We ran SevenNet-l3i5 (machine-learned potential) on the Mg5ZnGa6 (001) surface [Immm, orthorhombic] (19.0 Å thick film) and found that its surface energy is 0.44 J/m².
When the (100) surface of CuBiS2 [Fdd2] (7.6 Å film) is calculated with MACE-MPA-0 (machine-learned potential), the surface energy is 0.10 J/m².
We ran HSE12s on the RbKCaH4 (100) surface [I4mm, tetragonal] (6.6 Å thick film) (remark: doubtful: it includes the strain energy of another functional's geometry) and found that its surface energy is 0.28 J/m².
We ran HSE03 on the TiV2C2 (11-20) surface [R-3m, rhombohedral] (5.9 Å thick film) (remark: doubtful: it includes the strain energy of another functional's geometry) and found that its surface energy is 3.51 J/m².
We ran DFT-PBEsol on the CaAg3In (100) surface [I4mm, tetragonal] (8.2 Å thick film) and found that its surface energy is 0.82 J/m².
We ran DFT-r2SCAN on the (110) surface of Ba2GeO2Te2 [P21/m] (9.3 Å film) (remark: doubtful: it includes the strain energy of another functional's geometry) and found that its surface energy is 0.52 J/m².
When the (100) surface of Rb2TiCl4Br2 [I4/mmm] (7.1 Å film) is calculated with PET-OMat-S (machine-learned potential), the surface energy is 0.05 J/m².
When the (11-20) surface of RbScS2 [R-3m] (9.5 Å film) is calculated with WC, the surface energy is 0.63 J/m².
We ran PET-OMat-S (machine-learned potential) on the MnFe2PtNi2 (110) surface [P4mm, tetragonal] (5.6 Å thick film) (remark: not the ground state) and found that its surface energy is 2.08 J/m².
We ran optB88-vdW on the BaI4 (100) surface [P-1, triclinic] (5.7 Å thick film) (remark: doubtful: it includes the strain energy of another functional's geometry) and found that its surface energy is 0.27 J/m².
When the (11-20) surface of SrRhO6At [P312] (5.4 Å film) is calculated with DFT-HSE06, the surface energy is 0.63 J/m².
We ran DFT (LDA) on the (010) surface of NbRh [P21/m] (13.6 Å film) (remark: doubtful: it includes the strain energy of another functional's geometry) and found that its surface energy is 2.64 J/m².